{"formula": "GaPd₆Mg", "sg": "Cmmm", "case": "(2 2 1) surface plane", "xc": "r²SCAN", "vacuum work function [eV]": 4.74}
{"formula": "Hf₄CN₃", "sg": "R3̄m", "case": "(011̄5) surface plane", "xc": "r²SCAN", "vacuum work function [eV]": 3.10}
{"formula": "Y2CuSn6", "sg": "Cmmm", "case": "(111) surface", "xc": "r²SCAN", "vacuum work function [eV]": 3.93}
{"formula": "Fe2Pt", "sg": "I41/amd", "case": "(118) surface", "xc": "r²SCAN", "vacuum work function [eV]": 4.75}
{"formula": "half-Heusler SnAuMg", "sg": "F4̄3m", "case": "(1 1 0) surface plane", "xc": "r²SCAN", "vacuum work function [eV]": 4.37}
{"formula": "Nb3Pd", "sg": "Cmmm", "case": "(010) surface", "xc": "PBEsol", "vacuum work function [eV]": 4.43}
{"formula": "Y₃Ge₄", "sg": "Cmcm", "case": "(0 1 0) surface plane", "xc": "r²SCAN", "vacuum work function [eV]": 3.19}
{"formula": "Al₄Ca₃Si₆", "sg": "P3̄m1", "case": "(101̄3) surface plane", "xc": "r²SCAN", "vacuum work function [eV]": 3.71}
{"formula": "Ag₂Ba", "sg": "Imma", "case": "(0001) surface plane", "xc": "r²SCAN", "vacuum work function [eV]": 2.34}
{"formula": "TcSc₃", "sg": "P6₃/mmc", "case": "(112̄1) surface plane", "xc": "r²SCAN+rVV10", "vacuum work function [eV]": 3.25}
{"formula": "GaCo₃Nb₂", "sg": "P6₃/mmc", "case": "(112̄0) surface plane", "xc": "r²SCAN", "vacuum work function [eV]": 4.24}
{"formula": "RhNiSc₄", "sg": "I422", "case": "(1 0 0) surface plane", "xc": "r²SCAN", "vacuum work function [eV]": 2.59}
{"formula": "Nb₂TaC₃", "sg": "C2/m", "case": "(1 0 1̄) surface plane", "xc": "r²SCAN", "vacuum work function [eV]": 3.61}
{"formula": "beta-Nb₂N", "case": "(101̄0) surface plane", "xc": "PBEsol", "vacuum work function [eV]": 3.40}
{"formula": "Pd₇Mo", "sg": "I4/mmm", "case": "(1 1 6) surface plane", "xc": "r²SCAN", "vacuum work function [eV]": 4.89}
{"formula": "Fe5Sn", "sg": "P-3m1", "case": "(11-20) surface", "xc": "r²SCAN+rVV10", "vacuum work function [eV]": 4.69}
{"formula": "Zr₈ZnN₄", "sg": "I4/m", "case": "(1 0 0) surface plane", "xc": "r²SCAN", "vacuum work function [eV]": 3.50}
{"formula": "InLu₂", "sg": "P6₃/mmc", "case": "(101̄0) surface plane", "xc": "r²SCAN", "vacuum work function [eV]": 3.61}
{"formula": "In₄Au₃K", "sg": "P4/mmm", "case": "(1 1 3) surface plane", "xc": "r²SCAN+rVV10", "vacuum work function [eV]": 3.62}
{"formula": "alpha-CrSr₂O₄", "sg": "I4/mmm", "case": "(0 0 1) surface plane", "xc": "r²SCAN", "vacuum work function [eV]": 3.03}
{"formula": "Ga₂Nb₃", "sg": "P4/mbm", "case": "(1 0 1) surface plane", "xc": "r²SCAN", "vacuum work function [eV]": 3.89}
{"formula": "In₂IrSr", "sg": "Cmcm", "case": "(0 0 1) surface plane", "xc": "r²SCAN", "vacuum work function [eV]": 3.81}
{"formula": "Sr2Y3Te6", "sg": "C2/m", "case": "(10-1) surface", "xc": "r²SCAN+rVV10", "vacuum work function [eV]": 3.10}
{"formula": "Ni₃Ti₂P₃", "sg": "Pnma", "case": "(4 1 0) surface plane, no spin", "xc": "r²SCAN", "vacuum work function [eV]": 4.61}